DFT results

r²SCAN predicts that Ba4O18Sb3Sr2Y3 in P1, no. 1 has a formation energy of -2.94 eV/atom. r2SCAN+U predicts that Ni5O8 in R-3m, no. 166 has an energy above hull of 59 meV/atom and a density of 5.25 g/cm³. r²SCAN predicts that Au4NiZn5 in P4/mmm, no. 123 has an absorption of a small sphere in water (400 to 700 nm) of 19 μm²/μm³ and an absorption of a small sphere in water (700 to 1350 nm) of 2.0 μm²/μm³. r2SCAN+U gives NiO8Se2Sr in R-3, no. 148 an electron mass (in the ab plane) of 0.48 m_e and an electron mass (along c) of 0.60 m_e.